[transition-state theory on rev-vdW-DF2//r²SCAN+rVV10] a-Al2O3 with a surface OH coverage of 7.2 per nm², reaction [C6H5N]H* + Hf(NMe2)4 → [C6H5N]Hf(NMe2)3* + HNMe2 (Hf(NMe2)4 = tetrakis(dimethylamido)hafnium) at a full inhibitor layer of aniline (bound by aniline + OH* → C6H6N* + H2O; 4.5 per nm²), 1.11 nm² cell, gas at 10 Pa (remark: not checked against measurements; from a constrained structure, not a true saddle; one patch of a glass that a learned potential made; the slab has a lower form; with estimated vibrations): Arrhenius parameter Ea for the rate constant from the adsorbed state at 250 °C = 5.24 eV, log10 of the forward rate constant from the adsorbed state (s⁻¹) at 250 °C = -40.6, log10 of the reaction probability at 250 °C = -54.8
[transition-state theory on rev-vdW-DF2//r²SCAN+rVV10] a-HfO2 with a surface OH coverage of 6.7 per nm², reaction [C4H10O3P]H* + Hf(NEtMe)4 → [C4H10O3P]Hf(NEtMe)3* + HNEtMe (Hf(NEtMe)4 = tetrakis(ethylmethylamido)hafnium) at a full inhibitor layer of butylphosphonic acid (bound by BuPO3H2 + OH* → PC4H10O3* + H2O; 3.3 per nm²), 1.19 nm² cell, gas at 10 Pa (remark: not checked against measurements; from a constrained structure, not a true saddle; one patch of a glass that a learned potential made; with estimated vibrations): Arrhenius parameter Ea for the rate constant from the adsorbed state at 250 °C = 0.59 eV, log10 of the forward rate constant from the adsorbed state (s⁻¹) at 250 °C = 3.7, log10 of the reverse rate constant in s⁻¹ at 250 °C = 4.4, log10 of the reaction probability at 250 °C = -10.9
[transition-state theory on r²SCAN+rVV10] clean ruthenium (0001) surface, reaction HfCp(OMe)3 → C8H13HfO3* + H* (by C-H scission; HfCp(OMe)3 = (cyclopentadienyl)trimethoxohafnium) at a full inhibitor layer of (dimethylamino)trimethylsilane (bound by SiMe3(NMe2) → SiC5H14N* + ½ H2; 1.9 per nm²), 1.57 nm² cell, gas at 10 Pa (remark: not checked against measurements; the inhibitors move aside, over an unknown barrier; with estimated vibrations): Arrhenius parameter Ea for the rate constant from the adsorbed state at 250 °C = 0.66 eV, log10 of the pre-exponential factor for the reaction from the adsorbed state in s⁻¹ at 250 °C = 8.4, log10 of the forward rate constant from the adsorbed state (s⁻¹) at 250 °C = 2.1, log10 of the reverse rate constant in s⁻¹ at 250 °C = 4.4, log10 of the reaction probability at 250 °C = -13.6
[transition-state theory on rev-vdW-DF2//r²SCAN+rVV10] clean tungsten (110) surface, reaction Zr(NMe2)4 → C8H23N4Zr* + H* (by C-H scission; Zr(NMe2)4 = tetrakis(dimethylamido)zirconium) at a full inhibitor layer of butanethiol (bound by BuSH → C4H9* + S* + ½ H2; 2.7 per nm²), less one molecule per cell,, 1.48 nm² cell, gas at 10 Pa (remark: not checked against measurements; from a constrained structure, not a true saddle; its electronic state is in doubt; other bonds change too; the top may be a constrained point on the way into the layer; with estimated vibrations): Arrhenius parameter Ea for the rate constant from the adsorbed state at 250 °C = 0.06 eV, log10 of the forward rate constant from the adsorbed state (s⁻¹) at 250 °C = 7.4
[transition-state theory on rev-vdW-DF2//r²SCAN+rVV10] clean copper (111) surface, reaction [C2H5S]* + Ru(EtCp)2 → EtCp* + [C2H5S]Ru(EtCp) (Ru(EtCp)2 = bis(ethylcyclopentadienyl)ruthenium) at a full inhibitor layer of ethanethiol (bound by EtSH → C2H5S* + ½ H2; 6.1 per nm²), 1.48 nm² cell, gas at 10 Pa (remark: not checked against measurements; a higher saddle may lie on the way; a surface atom is drawn up, over an unknown barrier; an inhibitor lifts off the surface, over an unknown barrier; from a constrained structure, not a true saddle; with estimated vibrations): Arrhenius parameter Ea for the rate constant from the adsorbed state at 250 °C = 3.76 eV, log10 of the forward rate constant from the adsorbed state (s⁻¹) at 250 °C = -22.3, log10 of the reaction probability at 250 °C = -39.3
[transition-state theory on r²SCAN+rVV10] β-Si3N4(0001) (surface groups per nm²: 6.0 Si-H, 6.0 NH), reaction Si-H* + SiMe3(NMe2) → Si-NMe2* + SiHMe3 (SiMe3(NMe2) = (dimethylamino)trimethylsilane), 1.50 nm² cell, gas at 10 Pa (remark: this method missed its lab check on sticking probabilities; with estimated vibrations): Arrhenius parameter Ea for the rate constant from the adsorbed state at 250 °C = 2.18 eV, log10 of the pre-exponential factor for the reaction from the adsorbed state in s⁻¹ at 250 °C = 10.3, log10 of the forward rate constant from the adsorbed state (s⁻¹) at 250 °C = -10.7, log10 of the reverse rate constant in s⁻¹ at 250 °C = -8.1, log10 of the reaction probability at 250 °C = -23.9
[transition-state theory on optB88-vdW//r²SCAN+rVV10] clean TiN(100), reaction Ru(EtCp)(dmpd) → Ru(dmpd)* + EtCp* (Ru(EtCp)(dmpd) = (2,4-dimethylpentadienyl)(ethylcyclopentadienyl)ruthenium) at a full inhibitor layer of ethanol (bound by EtOH → C2H5O* + ½ H2; 6.7 per nm²), 1.78 nm² cell, gas at 10 Pa (remark: not checked against measurements; a surface atom is drawn up, over an unknown barrier; from a constrained structure, not a true saddle; with estimated vibrations): Arrhenius parameter Ea for the rate constant from the adsorbed state at 250 °C = 6.39 eV, log10 of the forward rate constant from the adsorbed state (s⁻¹) at 250 °C = -47.7, log10 of the reaction probability at 250 °C = -60.6
[transition-state theory on HSE06-D3(BJ)//r²SCAN+rVV10] a-SiO2 with a surface OH coverage of 4.1 per nm², reaction O-H* + MoF6 → O-MoF5* + HF at a full inhibitor layer of bis(dimethylamino)dimethylsilane (bound by SiMe2(NMe2)2 + H* → SiC4H12N* + C2H7N; 2.1 per nm²), less one molecule per cell,, 1.45 nm² cell, gas at 10 Pa (remark: not checked against measurements; its electronic state is in doubt; one patch of a glass that a learned potential made; the reference layer relaxed to a lower form; the slab has a lower form; with estimated vibrations): Arrhenius parameter Ea for the rate constant from the adsorbed state at 400 °C = 1.07 eV, log10 of the forward rate constant from the adsorbed state (s⁻¹) at 400 °C = 4.0
[transition-state theory on optB88-vdW//r²SCAN+rVV10] clean molybdenum (110) surface, reaction [CH2O]* + Mo(NtBu)2(NMe2)2 → NMe2* + [CH2O]Mo(NtBu)2(NMe2)* (Mo(NtBu)2(NMe2)2 = bis(tert-butylimido)bis(dimethylamido)molybdenum) at a full inhibitor layer of trimethoxy(propyl)silane (bound by Si(nPr)(OMe)3 → SiC5H13O2* + CH2O* + ½ H2; 2.0 per nm²), less one molecule per cell,, 1.54 nm² cell, gas at 10 Pa (remark: not checked against measurements; with estimated vibrations): Arrhenius parameter Ea for the rate constant from the adsorbed state at 250 °C = 1.08 eV, log10 of the forward rate constant from the adsorbed state (s⁻¹) at 250 °C = -1.0, log10 of the reverse rate constant in s⁻¹ at 250 °C = 2.6, log10(forward TOF / s⁻¹) at 250 °C, without the back reaction = -3.7